Relaxed structures from a DFT study of an Al vacancy near the interface of Al2O3 on Al0.25Ga0.75N(0001)

They can include metastable forms and reference structures, such as a clean host or a free molecule. Learned potentials proposed many of the starting structures, and made any amorphous part.

A periodic cell (Al70Ga56H4N75O79, charge +2, net moment 1 μB), relaxed in r2SCAN:
284
Lattice="11.4785 0 0 -0.4415 11.47 0 -0.3357 -0.4538 23.5157" pbc="T T T"
N 3.494 0.883 0
N 5.576 3.18 0.036
N 8.713 2.401 0.14
N 2.531 4.013 0.106
N 10.941 4.805 0.102
N 7.839 5.499 0.073
N 0.8 10.088 0.055
N 0.353 1.688 0.182
N 4.712 6.296 0.199
N 6.919 8.594 0.188
N 6.529 0.16 0.302
N 1.731 7.086 0.277
N 10.037 7.847 0.334
N 3.945 9.328 0.251
N 9.108 10.921 0.324
Al 5.174 1.46 0.7
Ga 2.195 2.187 0.666
Ga 10.463 3.018 0.705
Ga 7.341 3.723 0.665
Ga 4.325 4.47 0.744
Ga 2.564 10.623 0.732
Al 8.272 0.719 0.849
Ga 1.215 5.258 0.775
Ga 9.565 6.004 0.796
Ga 6.535 6.766 0.77
Al 3.485 7.574 0.832
Ga 0.351 8.355 0.84
Al 5.66 9.834 0.845
Ga 10.952 11.334 0.765
Ga 8.66 9.093 0.887
N 2.181 2.182 2.644
N 8.222 0.681 2.739
N 5.171 1.395 2.652
N 10.5 2.978 2.679
N 7.389 3.731 2.683
N 4.322 4.499 2.714
N 1.229 5.309 2.748
N 6.521 6.802 2.738
N 3.391 7.557 2.73
N 5.649 9.887 2.74
N 2.542 10.666 2.71
N 10.941 11.37 2.724
N 9.607 6.019 2.77
N 0.387 8.312 2.799
N 8.718 9.095 2.818
Ga 0.396 1.714 3.208
Al 6.482 0.18 3.309
Al 3.448 0.93 3.289
Ga 8.713 2.47 3.297
Ga 5.631 3.192 3.298
Ga 2.556 3.989 3.292
Ga 10.945 4.752 3.339
Ga 7.824 5.503 3.341
Ga 4.752 6.287 3.335
Ga 3.859 9.361 3.325
Ga 9.146 10.9 3.341
Al 1.677 7.048 3.357
Ga 10.062 7.812 3.365
Ga 6.943 8.581 3.391
Ga 0.804 10.12 3.361
N 0.386 1.756 5.145
N 6.482 0.165 5.214
N 3.408 0.883 5.213
N 8.767 2.451 5.291
N 5.644 3.209 5.274
N 2.557 4.003 5.256
N 7.813 5.54 5.313
N 4.8 6.322 5.306
N 1.649 7.041 5.273
N 10.03 7.84 5.339
N 3.815 9.382 5.293
N 9.158 10.864 5.331
N 10.919 4.682 5.361
N 6.991 8.569 5.357
N 0.796 10.154 5.364
Al 10.532 2.891 5.726
Ga 11.386 0.013 5.759
Ga 2.13 2.206 5.84
Ga 8.213 0.662 5.897
Ga 5.158 1.427 5.883
Ga 7.413 3.729 5.895
Ga 4.329 4.514 5.872
Ga 1.225 5.247 5.905
Ga 9.6 6.022 5.894
Al 6.535 6.809 5.898
Ga 3.427 7.574 5.892
Ga 0.335 8.335 5.913
Al 8.734 9.102 5.909
Ga 5.614 9.856 5.891
Al 2.543 10.638 5.898
N 10.364 1.992 7.532
N 10.748 0.796 7.575
N 5.109 1.442 7.841
N 2.296 2.291 7.777
N 4.286 4.51 7.823
N 6.558 6.806 7.794
N 8.771 9.153 7.818
N 5.562 9.838 7.845
N 2.557 10.596 7.825
N 8.081 0.65 7.871
N 7.468 3.68 7.86
N 1.253 5.215 7.909
N 9.61 6.034 7.856
N 3.433 7.608 7.859
N 0.342 8.304 7.885
Ga 5.617 3.222 8.437
Ga 4.784 6.298 8.42
Ga 6.958 8.617 8.445
Ga 6.375 0.149 8.529
Al 8.6 2.318 8.502
Al 2.601 3.993 8.509
Ga 7.833 5.505 8.485
Ga 1.726 7.031 8.523
Ga 10.028 7.856 8.533
Al 3.886 9.34 8.477
Ga 3.37 0.91 8.556
Ga 9.022 10.947 8.55
Ga 10.993 5.073 8.659
Ga 1.065 9.844 8.695
N 8.783 2.44 10.34
N 4.771 6.269 10.334
N 5.613 3.256 10.368
N 2.664 3.957 10.398
N 7.814 5.523 10.424
N 6.936 8.693 10.374
N 3.843 9.398 10.367
N 9.216 10.871 10.444
N 6.436 0.19 10.481
N 3.365 0.876 10.496
N 10.886 4.681 10.49
N 1.689 7.011 10.483
N 10.059 7.742 10.464
N 0.854 10.015 10.544
N 0.301 1.639 10.732
Ga 7.409 3.7 10.934
Ga 1.282 5.171 10.95
Al 4.397 4.546 11.002
Ga 6.5 6.857 10.981
Ga 3.501 7.581 11.002
Ga 8.74 9.1 11.03
Al 5.588 9.893 11.022
Ga 8.261 0.66 11.099
Ga 5.115 1.512 11.063
Ga 2.047 2.195 11.102
Al 10.477 2.873 11.074
Ga -0.063 -0.15 11.24
Ga 9.511 6.005 11.232
Ga 0.324 8.22 11.211
Al 2.571 10.599 11.16
H 8.305 0.626 12.625
O 4.763 4.762 12.749
O 1.153 4.99 12.748
O 6.597 7.352 12.733
O 5.311 9.9 12.748
O 7.347 3.355 12.752
O 3.867 7.459 12.793
O 9.066 8.943 12.833
O 4.747 2.025 12.864
O 10.377 3.029 12.893
O 2.584 10.765 12.929
O 1.908 2.459 13.035
O 8.993 6.099 13.03
O -0.238 10.663 13.002
O 0.236 7.846 13.068
Al 5.706 3.388 13.648
Al 8.148 7.644 13.595
Al 0.513 3.543 13.693
Al 5.313 8.29 13.728
Al 8.757 2.87 13.792
Al 4 6.011 13.827
Al 0.846 6.361 13.835
Al 4.155 10.744 13.878
Al 3.337 2.171 14.022
Al 10.569 9.173 13.995
Al 1.136 11.135 14.207
O 8.699 1.276 14.615
O -0.366 5.352 14.621
O 2.42 6.153 14.677
O 5.567 0.403 14.832
Al 9.341 5.706 14.836
O 6.963 8.566 14.771
O 4.173 3.557 14.852
O 5.113 6.771 14.926
O 4.237 9.301 14.889
O 3.127 0.663 14.996
O 9.606 7.607 14.995
O 0.444 0.797 15.062
O 6.72 2.917 15.088
O 9.04 3.956 15.098
O 0.744 9.628 15.136
O 9.469 10.193 15.131
Al 10.169 0.446 15.274
O 0.86 3.354 15.424
Al 7.063 1.088 15.455
O 7.531 5.859 15.523
Al 7.998 9.553 15.869
Al 6.514 7.234 16.033
Al 7.506 4.146 16.207
Al 4.533 0.757 16.376
Al -0.113 4.742 16.353
Al 2.361 6.353 16.448
O 7.278 11.027 16.433
Al 0.555 1.931 16.569
Al 4.358 3.872 16.602
Al 4.031 9.032 16.584
O 10.311 1.292 16.789
O 9.746 5.702 16.835
O 2.519 8.1 16.753
Al 0.992 9.106 16.792
O 0.737 6.156 16.881
Al 9.649 7.481 16.936
O 7.986 8.17 16.995
O 6.16 1.36 17.052
O 3.814 2.272 17.124
O 5.937 4.438 17.233
O 5.313 7.944 17.234
O 3.269 5.113 17.31
O 10.805 8.787 17.312
O 3.963 10.668 17.313
O -0.206 3.419 17.572
O 8.489 3.712 17.692
Al 7.163 0.31 17.957
O 1.521 1.33 18
Al 9.613 2.394 17.969
O 1.575 9.811 18.369
Al 9.077 5.256 18.577
O 8.489 1.122 18.672
Al 3.255 2.234 18.804
O 9.727 7.123 18.882
Al 5.071 7.583 18.956
Al 10.277 9.217 18.988
Al 1.522 -0.082 19.105
Al 5.889 4.553 19.057
O 5.904 10.715 19.101
O 2.104 3.592 19.231
O 8.682 10.028 19.221
Al 4.091 10.575 19.226
O -0.63 10.929 19.184
Al 2.925 5.224 19.252
O 4.649 5.922 19.321
O 3.749 8.735 19.272
Al 0.278 3.364 19.351
O 1.685 6.566 19.359
O 3.401 0.532 19.48
O 10.562 2.063 19.496
O 4.783 3.196 19.52
O 10.637 4.845 19.528
Al 1.952 8.369 19.527
Al 9.85 0.395 19.571
O 7.522 5.138 19.582
Al -0.176 6.583 19.703
Al 7.106 9.606 19.724
O 6.505 8.008 19.809
O 0.124 8.439 19.96
O 1.582 -0.345 21.021
O 6.698 1.98 21.213
O 0.538 3.521 21.23
O 3.034 5.051 21.176
O 3.99 10.532 21.194
O 9.291 0.529 21.298
O 2.05 8.584 21.35
O 3.403 2.208 21.432
Al 5.216 2.849 21.393
O 5.788 4.671 21.425
Al 3.185 0.378 21.529
O 8.918 3.767 21.472
Al 7.581 5.048 21.505
O 10.826 6.301 21.471
O 7.222 9.677 21.499
O 8.017 6.84 21.615
O 4.825 7.56 21.599
O 10.015 9.197 21.623
Al 0.473 9.513 21.613
Al 8.32 2.035 21.748
Al 2.235 3.561 21.732
Al 10.581 4.474 21.683
Al 6.623 7.991 21.748
Al 4.466 5.815 21.838
Al 3.672 8.922 21.895
Al 9.626 7.462 22.014
Al 8.737 10.392 22.014
H 0.005 1.211 22.675
H 6.216 -0.319 22.791
H 1.36 6.661 22.771

A periodic cell (Al70Ga56H4N75O79, charge +2, net moment 1 μB), relaxed in r2SCAN:
284
Lattice="11.4785 0 0 -0.4415 11.47 0 -0.3357 -0.4538 23.5157" pbc="T T T"
N 3.489 0.889 0.016
N 5.575 3.181 0.041
N 8.714 2.404 0.138
N 2.528 4.005 0.117
N 10.941 4.804 0.096
N 7.837 5.501 0.063
N 0.797 10.094 0.069
N 0.352 1.685 0.2
N 4.709 6.294 0.199
N 6.917 8.595 0.187
N 6.53 0.164 0.305
N 1.733 7.086 0.269
N 10.036 7.848 0.324
N 3.946 9.33 0.251
N 9.112 10.925 0.335
Al 5.176 1.463 0.704
Ga 2.185 2.186 0.688
Ga 10.462 3.021 0.71
Ga 7.343 3.727 0.664
Ga 4.324 4.47 0.744
Ga 2.568 10.621 0.731
Ga 1.211 5.26 0.772
Ga 9.562 6.005 0.788
Ga 6.535 6.765 0.767
Al 3.484 7.575 0.83
Ga 0.349 8.348 0.83
Al 5.662 9.838 0.846
Ga 10.951 11.339 0.788
Al 8.272 0.727 0.852
Ga 8.659 9.088 0.881
N 8.224 0.69 2.74
N 5.171 1.398 2.662
N 2.155 2.177 2.696
N 10.499 2.986 2.678
N 7.39 3.735 2.674
N 4.315 4.498 2.72
N 1.232 5.311 2.741
N 6.517 6.802 2.733
N 3.391 7.562 2.728
N 5.655 9.895 2.743
N 2.552 10.665 2.711
N 9.601 6.022 2.751
N 0.386 8.304 2.787
N 8.715 9.089 2.81
N 10.94 11.378 2.771
Al 6.493 0.186 3.319
Al 3.452 0.926 3.28
Ga 0.351 1.737 3.263
Ga 8.718 2.486 3.321
Ga 5.638 3.201 3.296
Ga 2.549 4.002 3.286
Ga 10.938 4.763 3.35
Ga 7.826 5.505 3.343
Ga 4.751 6.291 3.333
Ga 3.871 9.359 3.329
Ga 0.821 10.098 3.337
Ga 9.121 10.89 3.326
Al 1.679 7.046 3.357
Ga 10.058 7.805 3.364
Ga 6.941 8.577 3.389
N 6.516 0.18 5.231
N 3.416 0.882 5.229
N 0.314 1.752 5.292
N 8.772 2.475 5.276
N 5.641 3.219 5.267
N 2.546 3.996 5.285
N 10.925 4.72 5.307
N 7.81 5.546 5.307
N 4.792 6.322 5.303
N 1.659 7.041 5.269
N 10.029 7.845 5.328
N 3.832 9.389 5.296
N 0.821 10.129 5.34
N 9.151 10.846 5.332
N 6.987 8.568 5.352
Ga 11.371 -0.067 5.609
Ga 2.123 2.199 5.721
Ga 8.269 0.707 5.902
Ga 5.189 1.442 5.875
Al 10.473 2.992 5.943
Ga 7.418 3.737 5.911
Ga 4.336 4.518 5.867
Ga 1.198 5.26 5.926
Ga 9.601 6.024 5.92
Al 6.532 6.807 5.895
Ga 3.426 7.579 5.902
Ga 0.332 8.315 5.917
Al 8.728 9.08 5.915
Ga 5.632 9.868 5.897
Al 2.553 10.627 5.903
N 5.149 1.457 7.831
N 10.368 3.001 7.778
N 4.28 4.51 7.814
N 6.538 6.809 7.788
N 8.759 9.107 7.819
N 2.557 10.616 7.821
N 8.267 0.716 7.872
N 7.412 3.699 7.867
N 1.24 5.207 7.905
N 9.62 6.029 7.863
N 3.421 7.624 7.863
N 0.337 8.316 7.878
N 5.587 9.881 7.852
N -0.036 0.171 8.054
N 0.36 1.213 8.371
Ga 4.776 6.322 8.42
Ga 6.947 8.6 8.446
Ga 6.48 0.194 8.514
Ga 3.467 0.877 8.55
Al 8.75 2.467 8.477
Ga 5.63 3.248 8.451
Al 2.625 4.145 8.532
Ga 10.877 4.668 8.516
Ga 7.847 5.515 8.471
Ga 1.677 7.029 8.516
Ga 10.045 7.78 8.535
Al 3.888 9.358 8.475
Ga 8.969 10.837 8.59
Ga 0.98 9.915 8.66
N 4.754 6.269 10.332
N 8.758 2.447 10.362
N 5.592 3.268 10.377
N 2.632 3.954 10.378
N 7.802 5.53 10.418
N 6.929 8.695 10.373
N 3.842 9.41 10.362
N 6.442 0.203 10.46
N 3.352 0.892 10.47
N 10.859 4.673 10.482
N 1.68 7.013 10.476
N 10.054 7.746 10.469
N 0.845 10.021 10.538
N 9.209 10.865 10.461
N 0.27 1.617 10.758
Ga 7.402 3.709 10.934
Ga 1.196 5.184 10.912
Al 4.381 4.552 11.01
Ga 6.496 6.852 10.977
Ga 3.484 7.586 10.992
Ga 8.737 9.079 11.04
Al 5.587 9.903 11.011
Ga 8.26 0.691 11.102
Ga 5.121 1.524 11.058
Ga 2.026 2.2 11.101
Al 10.45 2.895 11.074
Al 2.555 10.592 11.144
Ga 9.53 5.984 11.199
Ga 0.32 8.221 11.199
Ga -0.073 -0.18 11.273
H 8.28 0.589 12.627
O 1.178 4.991 12.729
O 6.589 7.353 12.729
O 5.312 9.914 12.739
O 7.331 3.356 12.757
O 4.742 4.762 12.754
O 3.864 7.473 12.784
O 9.059 8.943 12.843
O 4.735 2.018 12.856
O 10.377 3.018 12.902
O 2.583 10.784 12.911
O 1.898 2.457 13.02
O 8.994 6.098 13.019
O -0.243 10.654 13.021
O 0.238 7.848 13.065
Al 8.143 7.632 13.585
Al 5.696 3.384 13.65
Al 0.504 3.565 13.69
Al 5.313 8.3 13.719
Al 8.753 2.868 13.787
Al 3.993 6.028 13.818
Al 0.852 6.359 13.815
Al 4.153 10.754 13.867
Al 3.323 2.166 14.017
Al 10.565 9.156 14.002
Al 1.135 11.13 14.215
O 8.696 1.274 14.616
O -0.357 5.336 14.603
O 2.418 6.159 14.674
O 5.563 0.408 14.829
Al 9.345 5.701 14.817
O 6.963 8.565 14.766
O 4.168 3.54 14.851
O 5.107 6.779 14.922
O 4.234 9.31 14.879
O 3.122 0.658 14.992
O 9.619 7.601 14.992
O 0.445 0.792 15.067
O 6.713 2.916 15.092
O 9.037 3.955 15.092
O 0.754 9.622 15.141
O 9.472 10.188 15.138
Al 10.168 0.443 15.272
O 0.866 3.35 15.419
Al 7.061 1.089 15.455
O 7.53 5.861 15.516
Al 7.995 9.551 15.866
Al 6.513 7.234 16.027
Al 7.506 4.148 16.201
Al -0.111 4.74 16.347
Al 4.531 0.755 16.373
Al 2.362 6.352 16.444
O 7.272 11.023 16.433
Al 0.554 1.93 16.566
Al 4.355 3.868 16.598
Al 4.033 9.033 16.573
O 10.31 1.291 16.787
O 9.749 5.696 16.828
O 2.525 8.098 16.757
Al 0.996 9.101 16.795
O 0.737 6.155 16.875
Al 9.652 7.476 16.927
O 7.989 8.167 16.988
O 6.157 1.357 17.053
O 3.811 2.268 17.123
O 5.934 4.439 17.229
O 5.313 7.949 17.232
O 3.268 5.111 17.307
O 10.808 8.781 17.313
O 3.961 10.665 17.312
O -0.206 3.417 17.568
O 8.486 3.711 17.689
Al 7.161 0.307 17.956
O 1.52 1.331 18.002
Al 9.61 2.392 17.966
O 1.575 9.81 18.374
Al 9.077 5.254 18.572
O 8.487 1.119 18.671
Al 3.25 2.232 18.8
O 9.726 7.116 18.877
Al 5.069 7.585 18.953
Al 10.277 9.217 18.982
Al 1.521 -0.082 19.107
Al 5.886 4.553 19.051
O 5.901 10.716 19.104
O 2.103 3.592 19.229
Al 2.923 5.223 19.25
O 8.682 10.026 19.222
Al 4.087 10.575 19.225
O -0.63 10.928 19.185
Al 0.278 3.36 19.347
O 4.646 5.924 19.32
O 3.747 8.735 19.284
O 1.684 6.566 19.36
O 3.397 0.531 19.483
O 10.559 2.062 19.493
O 4.78 3.195 19.519
O 10.637 4.84 19.528
Al 1.948 8.368 19.532
Al 9.849 0.394 19.571
O 7.519 5.137 19.578
Al -0.178 6.581 19.7
Al 7.106 9.609 19.728
O 6.499 8.014 19.811
O 0.119 8.437 19.961
O 1.578 -0.341 21.029
O 6.695 1.977 21.216
O 0.538 3.515 21.23
O 3.031 5.046 21.18
O 3.986 10.536 21.202
O 9.293 0.529 21.3
O 3.404 2.207 21.437
Al 5.215 2.85 21.388
O 5.785 4.669 21.422
O 2.043 8.587 21.356
Al 3.182 0.381 21.533
O 8.916 3.767 21.467
Al 7.579 5.049 21.5
O 10.825 6.299 21.467
O 7.227 9.678 21.504
O 8.015 6.843 21.61
O 4.822 7.558 21.603
O 10.018 9.201 21.63
Al 0.467 9.518 21.618
Al 8.319 2.037 21.747
Al 2.233 3.556 21.738
Al 10.579 4.471 21.676
Al 6.621 7.992 21.747
Al 4.464 5.813 21.837
Al 3.671 8.922 21.892
Al 9.624 7.462 22.006
Al 8.741 10.396 22.022
H 0.012 1.2 22.693
H 6.217 -0.312 22.793
H 1.364 6.659 22.763

A periodic cell (Al70Ga56H4N75O79, charge +2, net moment 1 μB), relaxed in r2SCAN:
284
Lattice="11.4785 0 0 -0.4415 11.47 0 -0.3357 -0.4538 23.5157" pbc="T T T"
N 3.499 0.9 0.025
N 2.536 4.003 0.124
N 10.94 4.798 0.088
N 7.837 5.503 0.06
N 0.795 10.103 0.054
N 0.365 1.687 0.185
N 8.721 2.401 0.163
N 4.703 6.293 0.209
N 6.918 8.59 0.18
N 3.947 9.335 0.246
N 6.525 0.15 0.321
N 1.732 7.089 0.261
N 10.037 7.859 0.305
N 9.115 10.927 0.321
N 5.605 3.168 0.456
Ga 2.178 2.182 0.739
Ga 10.492 3.008 0.73
Ga 7.435 3.753 0.749
Al 5.155 1.368 0.819
Ga 4.268 4.523 0.833
Ga 1.206 5.267 0.783
Ga 9.576 6.022 0.785
Ga 6.536 6.772 0.785
Al 3.476 7.588 0.842
Ga 0.35 8.361 0.835
Ga 2.556 10.621 0.752
Ga 10.953 11.35 0.805
Al 8.274 0.707 0.869
Ga 8.664 9.097 0.889
Al 5.664 9.821 0.864
N 8.221 0.665 2.737
N 5.164 1.38 2.736
N 2.142 2.174 2.712
N 10.514 2.981 2.683
N 7.404 3.743 2.72
N 1.236 5.314 2.735
N 9.608 6.036 2.735
N 6.514 6.803 2.736
N 3.392 7.564 2.729
N 2.548 10.675 2.712
N 4.307 4.496 2.777
N 0.393 8.318 2.776
N 8.717 9.096 2.804
N 5.652 9.886 2.75
N 10.942 11.39 2.752
Ga 8.735 2.449 3.295
Ga 5.644 3.197 3.348
Ga 10.942 4.77 3.342
Ga 3.859 9.368 3.348
Al 6.504 0.164 3.36
Al 3.419 0.93 3.362
Ga 0.35 1.716 3.368
Ga 2.522 3.981 3.356
Ga 7.843 5.533 3.353
Ga 4.748 6.304 3.367
Al 1.675 7.053 3.365
Ga 10.071 7.826 3.365
Ga 6.951 8.582 3.406
Ga 0.804 10.124 3.383
Ga 9.156 10.892 3.377
N 8.754 2.427 5.213
N 6.515 0.163 5.257
N 3.395 0.9 5.262
N 5.673 3.225 5.337
N 2.533 3.986 5.296
N 10.913 4.743 5.293
N 7.83 5.564 5.298
N 4.796 6.317 5.321
N 1.658 7.043 5.268
N 10.043 7.875 5.313
N 3.832 9.384 5.301
N 0.826 10.149 5.326
N 9.164 10.845 5.329
N 0.268 1.771 5.359
N 6.991 8.558 5.36
Ga 7.491 3.734 5.845
Ga 11.381 -0.053 5.924
Ga 8.28 0.669 5.91
Ga 5.17 1.418 5.892
Al 10.402 3.02 5.86
Ga 4.307 4.512 5.878
Ga 1.204 5.26 5.928
Ga 9.622 6.077 5.909
Al 6.537 6.8 5.904
Ga 3.42 7.579 5.914
Ga 0.352 8.351 5.927
Al 8.736 9.098 5.924
Ga 5.626 9.849 5.915
Al 2.548 10.635 5.923
Ga 2.079 2.2 5.99
N 9.816 3.357 7.668
N 8.145 3.764 7.722
N 5.188 1.39 7.849
N 4.245 4.522 7.83
N 9.662 6.172 7.849
N 6.555 6.764 7.796
N 8.742 9.103 7.827
N 2.583 10.586 7.827
N 10.922 11.176 7.843
N 8.269 0.633 7.89
N 2.207 2.256 7.884
N 1.196 5.21 7.915
N 3.433 7.597 7.869
N 0.382 8.331 7.881
N 5.581 9.832 7.867
Ga 4.774 6.304 8.423
Ga 6.968 8.592 8.445
Ga 6.493 0.127 8.521
Ga 3.329 0.892 8.516
Ga 5.28 3.123 8.519
Al 2.498 3.957 8.481
Ga 10.84 4.819 8.509
Ga 7.954 5.596 8.466
Ga 1.676 7.038 8.504
Ga 10.094 7.879 8.523
Al 3.855 9.349 8.476
Ga 9.167 10.848 8.549
Al 8.729 2.239 8.622
Ga 0.856 10.08 8.568
N 4.774 6.268 10.335
N 8.777 2.388 10.442
N 5.612 3.252 10.363
N 2.656 3.971 10.392
N 7.83 5.52 10.405
N 6.941 8.671 10.379
N 3.851 9.391 10.371
N 6.464 0.169 10.476
N 3.381 0.871 10.489
N 10.865 4.676 10.468
N 1.692 7.01 10.477
N 10.076 7.762 10.469
N 0.856 10.032 10.521
N 9.212 10.859 10.484
N 0.3 1.638 10.914
Ga 7.42 3.712 10.911
Ga 1.23 5.186 10.893
Al 4.377 4.569 10.996
Ga 6.505 6.844 10.968
Ga 3.49 7.579 10.983
Ga 8.741 9.075 11.032
Al 5.588 9.869 11.001
Ga 5.137 1.463 11.055
Ga 2.131 2.222 11.085
Al 10.432 2.95 11.112
Al 2.558 10.58 11.126
Ga 8.263 0.601 11.164
Ga 9.552 6.017 11.191
Ga 0.353 8.24 11.168
Ga -0.512 11.206 11.263
H 8.223 0.544 12.687
O 7.349 3.369 12.734
O 4.768 4.763 12.735
O 1.167 4.995 12.719
O 6.591 7.318 12.732
O 5.325 9.884 12.736
O 4.754 2.023 12.839
O 3.865 7.455 12.785
O 9.054 8.936 12.848
O 10.399 3.016 12.917
O 2.584 10.759 12.911
O 1.901 2.453 13.014
O 9.02 6.102 13.01
O -0.252 10.665 13.04
O 0.246 7.863 13.057
Al 5.709 3.392 13.617
Al 8.138 7.622 13.576
Al 0.53 3.578 13.692
Al 5.313 8.277 13.707
Al 8.749 2.867 13.787
Al 3.998 6.011 13.812
Al 0.862 6.374 13.791
Al 4.159 10.723 13.841
Al 3.34 2.156 13.992
Al 10.563 9.144 13.991
Al 1.147 11.12 14.207
O 8.713 1.279 14.621
O -0.333 5.354 14.612
O 2.418 6.154 14.671
O 5.572 0.392 14.798
O 4.174 3.552 14.81
Al 9.373 5.718 14.796
O 6.962 8.558 14.76
O 5.107 6.76 14.926
O 4.235 9.295 14.874
O 3.128 0.656 14.973
O 9.644 7.605 14.996
O 0.451 0.79 15.07
O 6.739 2.915 15.055
O 9.065 3.966 15.077
O 9.474 10.18 15.143
O 0.763 9.628 15.153
Al 10.176 0.43 15.267
Al 7.066 1.082 15.428
O 0.872 3.353 15.423
O 7.56 5.879 15.469
Al 7.993 9.545 15.857
Al 6.515 7.229 16.011
Al 7.534 4.165 16.148
Al 4.537 0.739 16.325
Al -0.108 4.745 16.348
Al 2.359 6.354 16.437
O 7.269 11.02 16.419
Al 0.534 1.929 16.543
Al 4.355 3.876 16.548
Al 4.029 9.032 16.565
O 10.304 1.278 16.792
O 9.754 5.703 16.832
O 2.52 8.099 16.77
Al 0.995 9.116 16.806
O 0.748 6.138 16.91
Al 9.661 7.486 16.919
O 6.15 1.36 17.022
O 3.796 2.264 17.031
O 7.992 8.16 16.981
O 5.943 4.497 17.117
O 5.319 7.959 17.222
O 3.271 5.101 17.288
O 10.811 8.791 17.331
O 3.952 10.672 17.299
O -0.214 3.41 17.561
O 8.473 3.722 17.67
Al 7.155 0.31 17.931
O 1.52 1.312 17.982
Al 9.601 2.399 17.955
O 1.58 9.827 18.387
Al 3.108 2.183 18.632
Al 9.077 5.267 18.562
O 8.462 1.143 18.67
Al 5.903 4.64 18.902
O 9.723 7.121 18.884
Al 5.068 7.612 18.944
Al 10.262 9.213 19.005
Al 1.506 -0.089 19.137
O 5.889 10.741 19.098
O 2.098 3.577 19.193
Al 2.931 5.216 19.222
O 8.664 10.046 19.201
Al 4.073 10.593 19.212
O -0.642 10.93 19.222
O 4.807 3.252 19.32
Al 0.264 3.372 19.347
O 4.657 5.942 19.274
O 3.746 8.751 19.275
O 1.695 6.56 19.369
O 3.403 0.583 19.477
O 10.557 2.062 19.485
O 10.627 4.838 19.521
Al 1.952 8.367 19.533
Al 9.825 0.403 19.569
O 7.497 5.145 19.558
Al -0.174 6.581 19.699
Al 7.092 9.63 19.729
O 6.496 8.03 19.806
O 0.127 8.434 19.959
O 1.605 -0.312 21.036
Al 5.192 2.895 21.011
O 3.054 5.029 21.143
O 0.56 3.527 21.221
O 3.988 10.547 21.187
O 9.237 0.542 21.289
O 2.05 8.603 21.349
O 6.604 1.992 21.353
O 5.751 4.617 21.447
O 3.532 2.262 21.479
O 8.891 3.754 21.455
Al 7.557 5.04 21.508
O 10.813 6.291 21.458
O 7.217 9.684 21.501
Al 3.221 0.405 21.559
O 8.001 6.831 21.598
O 4.817 7.544 21.594
O 10.005 9.207 21.594
Al 0.475 9.532 21.624
Al 10.574 4.462 21.681
Al 6.617 7.994 21.747
Al 8.282 2.039 21.787
Al 2.257 3.564 21.76
Al 4.457 5.802 21.859
Al 3.675 8.928 21.894
Al 9.616 7.463 21.993
Al 8.733 10.401 22.02
H 0.037 1.206 22.679
H 6.181 -0.308 22.81
H 1.36 6.665 22.756
